optB88-vdW//rev-vdW-DF2 gives NH2 adsorbed on Ru(10-15) (lateral cell area: 1.35 nm²) (remark: at best metastable in rev-vdW-DF2; a forced packing, past saturation) a mean formation energy per adsorbate (17.7 per nm², against NH3(g) and H2(g)) of 0.30 eV.
rev-vdW-DF2 gives an overlayer of Cl atoms on the mixed Si/Ti termination of C54-type TiSi2(131) (axes chosen so that a < b < c) (lateral cell area: 1.11 nm²) (remark: not checked against measurements) a mean formation energy per adsorbate (0.9 per nm², against Cl2(g)) of -2.87 eV, a mean formation energy per adsorbate (3.6 per nm², against Cl2(g)) of -2.66 eV, a mean formation energy per adsorbate (5.4 per nm², against Cl2(g)) of -2.49 eV, a mean formation energy per adsorbate (9.0 per nm², against Cl2(g)) of -2.06 eV and a mean formation energy per adsorbate (10.0 per nm², against Cl2(g)) of -1.95 eV.